DFT results

| crystal | symmetry | case | method | enthalpy of formation [eV atom⁻¹] |
|---|---|---|---|---|
| intermetallic Mg<sub>2</sub>PdAg | No. 225 | - | r2SCAN | -0.46 |
| cubic Laves phase SrIr<sub>2</sub> | - | - | r2SCAN | -0.33 |
| RbMgBO<sub>3</sub> | No. 12 | - | r2SCAN | -2.57 |
| intermetallic ScFe<sub>2</sub> | No. 227 | - | r2SCAN | -0.16 |
| wadeite-type Rb<sub>2</sub>TiSi<sub>3</sub>O<sub>9</sub> | - | - | r2SCAN | -2.97 |
| calcium nickel iron oxide Ca<sub>9</sub>Ni<sub>8</sub>FeO<sub>18</sub> | No. 12 | - | r2SCAN+U | -2.22 |
| barium nickel carbide Ba<sub>3</sub>Ni<sub>2</sub>C<sub>6</sub> | No. 166 | - | r2SCAN+rVV10 | 0.03 |
| BaCaZnGa2GeO8 | No. 7 | - | r2SCAN | -2.35 |
| lithium indium nitride Li<sub>6</sub>InN<sub>3</sub> | No. 12 | - | r2SCAN | -0.44 |
| La<sub>2</sub>Te<sub>2</sub>S | No. 36 | - | r2SCAN+rVV10 | -2.08 |
| Sb<sub>2</sub>SeS<sub>2</sub> | No. 62 | - | r2SCAN+rVV10 | -0.31 |
| Zn(SH)<sub>2</sub> | No. 43 | - | r2SCAN | -0.49 |
| Al<sub>4</sub>SnSb<sub>2</sub>Te | No. 82 | - | r2SCAN+rVV10 | -0.18 |
| Ta<sub>6</sub>Nb<sub>2</sub>C<sub>5</sub>As<sub>4</sub> | No. 10 | no spin | r2SCAN | -0.59 |
| RbSi<sub>6</sub>C<sub>6</sub>H<sub>12</sub>I | No. 11 | - | r2SCAN | -0.27 |
| LaPdGe2 | Cmcm | - | r2SCAN | -0.89 |
| MgGe<sub>8</sub>Te<sub>2</sub> | No. 164 | - | r2SCAN+rVV10 | -0.15 |
| Tb<sub>2</sub>OSeF<sub>2</sub> | No. 176 | - | r2SCAN | -3.76 |
| Re23OsAl24Si24H | P1 | no spin | r2SCAN | -0.44 |
| Sc10Sn6N | P-31m | - | r2SCAN | -0.92 |
| BaSrMg4Mn2Rh3Pd4 | Cm | - | r2SCAN+rVV10 | -0.50 |
| calcium aluminum tin oxide Ca<sub>2</sub>Al<sub>2</sub>Sn<sub>2</sub>O<sub>9</sub> | No. 60 | - | HSE06 | -2.61 |
| intermetallic Ti<sub>2</sub>ReAl | No. 51 | - | r2SCAN | -0.53 |
| Ba<sub>8</sub>As<sub>2</sub>Se<sub>5</sub> | No. 139 | - | r2SCAN+rVV10 | -1.94 |
| cesium nickel platinum arsenide Cs<sub>4</sub>NiPtAs<sub>4</sub> | No. 58 | - | r2SCAN | -0.60 |
| Na2Ta3B8 | R-3m | - | r2SCAN | -0.50 |
| AuGaO2 | R-3m | - | HSE06+D3 | -1.22 |
| Mg<sub>6</sub>B<sub>14</sub>O<sub>26</sub>(SO<sub>4</sub>) | No. 146 | - | r2SCAN | -2.59 |
| ruthenium boride Ru<sub>14</sub>B<sub>9</sub> | No. 174 | - | r2SCAN | -0.24 |
| SrZrTiTaN4 | No. 160 | - | r2SCAN | -1.52 |
| gadolinium lutetium oxide GdLuO<sub>3</sub> | No. 62 | - | r2SCAN | -3.74 |
| calcium beryllium zinc phosphide Ca<sub>2</sub>BeZn<sub>3</sub>P<sub>4</sub> | No. 12 | - | r2SCAN | -0.84 |